First-principles data

Q: What does GGA-PBEsol give for the neutral arsenic vacancy in BaMn₂As₂O (P4/mmm, tetragonal) (24-atom cell)?
A: The average DOS within approximately ±0.4 eV of the Fermi level is 0.534 states/eV per atom, the net spin magnetic moment per cell is 0.000 μB and the largest on-site spin moment is 3.222 μB.

Task: estimate the WC result for NaCl-type HgS.
Answer: average DOS within approximately ±0.4 eV of the Fermi level 0.405 states/eV per atom

Q: What does r2SCAN+rVV10 give for neutral ruthenium on the palladium site in ZrRuPdGa (I-4m2, tetragonal) (32-atom cell)?
A: The average DOS within approximately ±0.4 eV of the Fermi level is 0.346 states/eV per atom.

Q: What does GGA-PBEsol give for tantalum at the tungsten position (next to 9 Al and 3 Cu) in W₂AgCuAl₈ (P312, trigonal) (1 in 6)?
A: The average DOS within approximately ±0.4 eV of the Fermi level is 0.514 states/eV per atom.

Q: What does r²SCAN give for Cu₁₂Al₃Ge (Im-3m, cubic)?
A: The average DOS within approximately ±0.4 eV of the Fermi level is 0.271 states/eV per atom and the excess enthalpy over a mechanical mixture of Pm-3m Cu₃Ge and Pm-3m Cu₃Al is 2.295 meV atom⁻¹.

Task: estimate the r²SCAN result for a neutral Hf-on-La antisite in LaHf2Ir2 (I4/mmm) (25-atom cell).
Answer: average DOS within approximately ±0.4 eV of the Fermi level 0.776 states/eV per atom

Task: estimate the SOGGA11 result for lead at the bismuth position in Ba₅Bi₃ (P6₃/mcm, hexagonal) (1 in 12).
Answer: average DOS within approximately ±0.4 eV of the Fermi level 0.462 states/eV per atom

Q: What does optPBE-vdW give for Sn substituting for Mg (13-fold site) in Mg6PtGa2 (P31m) (1 in 36)?
A: The average DOS within approximately ±0.4 eV of the Fermi level is 0.361 states/eV per atom.

Q: What does GGA-PBEsol give for Ta2MoN3 (P-6m2)?
A: The average DOS within approximately ±0.4 eV of the Fermi level is 0.339 states/eV per atom.

Q: What does HSE give for CuInTe₂ (R3m, rhombohedral)?
A: The average DOS within approximately ±0.4 eV of the Fermi level is 0.049 states/eV per atom.

Q: What does DFT-LDA give for the neutral copper vacancy (site 4 of 4) in hexagonal Cu₃P (24-atom cell)?
A: The average DOS within approximately ±0.4 eV of the Fermi level is 0.170 states/eV per atom.

Task: estimate the r²SCAN result for cadmium at the aluminum position in Co₂NiAl (P4/mmm, tetragonal) (1 in 8).
Answer: average DOS within approximately ±0.4 eV of the Fermi level 0.709 states/eV per atom, spin polarization ratio near the Fermi energy -59.45 %, net spin magnetic moment per cell 25.8 μB and largest on-site spin moment 1.738 μB

Task: estimate the r²SCAN result for Si substituting for Al in Sr3Al2SnO9 (P-3m1) (25% Si) (remark: doubtful: the average over energy may be far from the value at the Fermi level itself, and can even change the other way).
Answer: average DOS within approximately ±0.4 eV of the Fermi level 0.476 states/eV per atom

Task: estimate the HSE result for tantalum at the niobium position (14-fold site) in Nb₆CP₂ (C2/m, monoclinic) (1 in 18).
Answer: average DOS within approximately ±0.4 eV of the Fermi level 0.348 states/eV per atom

Task: estimate the TM result for indium at the molybdenum position in MgMoF₆ (R-3, rhombohedral) (1 in 4) (remark: doubtful: the average over energy may be far from the value at the Fermi level itself, and can even change the other way).
Answer: average DOS within approximately ±0.4 eV of the Fermi level 0.297 states/eV per atom

Task: estimate the HSE12s result for Sr₂Au₃Ga (Pmm2, orthorhombic).
Answer: average DOS within approximately ±0.4 eV of the Fermi level 0.466 states/eV per atom

Q: What does r2SCAN+SOC give for a neutral F interstitial in CsLiHgF6 (P312) (27-atom cell) (remark: doubtful: the cells may differ in a second way, such as a distortion that only some of them made, so their differences needn't come from the stated change)?
A: The average DOS within approximately ±0.4 eV of the Fermi level is 0.415 states/eV per atom.

Task: estimate the r²SCAN result for Ru2Al3 (I4/mmm).
Answer: average DOS within approximately ±0.4 eV of the Fermi level 0.293 states/eV per atom

Q: What does DFT-LDA give for zirconium at the tantalum position in TaWMoP₃ (R3, rhombohedral) (1 in 4)?
A: The average DOS within approximately ±0.4 eV of the Fermi level is 0.452 states/eV per atom.

Task: estimate the MS0 result for phosphorus at the nitrogen position (next to 4 Hf, 1 V and 1 W) in HfV₂WN₂ (P4mm, tetragonal) (25% P).
Answer: average DOS within approximately ±0.4 eV of the Fermi level 0.584 states/eV per atom

Q: What does r²SCAN give for nickel at the gallium position in D03 Fe₃Ga (Fm-3m, cubic) (1 in 8)?
A: The average DOS within approximately ±0.4 eV of the Fermi level is 0.740 states/eV per atom, the spin polarization ratio near the Fermi energy is -55.83 %, the net spin magnetic moment per cell is 63.77 μB and the largest on-site spin moment is 2.864 μB.

Q: What does GGA-PBEsol give for the neutral magnesium vacancy in BaMgZn₂Al₂ (P-3m1, trigonal) (24-atom cell)?
A: The average DOS within approximately ±0.4 eV of the Fermi level is 0.479 states/eV per atom.

Q: What does HSE give for the (001) facet of Sr₂Pd (Pnma, orthorhombic) (4.8 Å film)?
A: The average DOS within approximately ±0.4 eV of the Fermi level is 0.577 states/eV per atom.

Q: What does WC give for aluminum at the rhodium position in L12 TaRh₃ (Pm-3m, cubic) (3.7% Al)?
A: The average DOS within approximately ±0.4 eV of the Fermi level is 0.561 states/eV per atom.

Task: estimate the r²SCAN result for aluminum at the magnesium position (12-fold site) in Mg₈LaZn₄ (C2/m, monoclinic) (1 in 16).
Answer: average DOS within approximately ±0.4 eV of the Fermi level 0.333 states/eV per atom

Task: estimate the SOGGA result for Ti₃Nb₁₃ (Amm2, orthorhombic).
Answer: average DOS within approximately ±0.4 eV of the Fermi level 1.532 states/eV per atom

Q: What does r²SCAN give for germanium at the silicon position (site 2 of 2) in CaPd₃Si₂ (Imm2, orthorhombic) (1 in 12)?
A: The average DOS within approximately ±0.4 eV of the Fermi level is 0.350 states/eV per atom.

Task: estimate the TPSS result for copper at the magnesium position in antifluorite Mg₂Pb (1 in 16).
Answer: average DOS within approximately ±0.4 eV of the Fermi level 0.183 states/eV per atom

Task: estimate the GGA-PBEsol result for a neutral Rh vacancy in IrRh2CoO8 (Cmmm) (24-atom cell).
Answer: average DOS within approximately ±0.4 eV of the Fermi level 0.581 states/eV per atom, spin polarization ratio near the Fermi energy -0.18 % and largest on-site spin moment 0.581 μB

Q: What does DFT-LDA give for Fe₃NiB₂ (Fmm2, orthorhombic)?
A: The average DOS within approximately ±0.4 eV of the Fermi level is 0.839 states/eV per atom, the spin polarization ratio near the Fermi energy is -23.76 % and the largest on-site spin moment is 1.941 μB.

Q: What does r2SCAN+SOC give for lithium at the tantalum position in Ta₂Si (I4/mcm, tetragonal) (1 in 16)?
A: The average DOS within approximately ±0.4 eV of the Fermi level is 0.475 states/eV per atom.

Task: estimate the r2SCAN+rVV10 result for Hf₂Ta₃Nb₃C₈ (C2/m, monoclinic).
Answer: average DOS within approximately ±0.4 eV of the Fermi level 0.301 states/eV per atom